According to r²SCAN, Al₇P₅Sb₂ [#160] has a calculated density of 3.050 g/cc, an average nearest-neighbor distance of 2.406 Å, a lattice parameter a of 4.005 Å, a cell length c of 69.03 Å and a ⟨d⟩ from the Al site to its 4 NNs of 2.461 Å. At the MGGAC level, sodium zinc bromide (Na₂ZnBr₄) [#65] (+2% biaxial strain parallel to (001)) shows an electron band mass of 0.49 m₀. According to r²SCAN, CrSi (chromium monosilicide) [#14] has a density of states within about 0.2 eV of the Fermi energy of 0.629 states/eV per atom. According to LDA, titanium chromium sulfide (TiCr₂S₆) [#12] (uniaxial strain ε = +1.5% along [010]) has a total magnetic moment per atom of 0.49 μB per atom.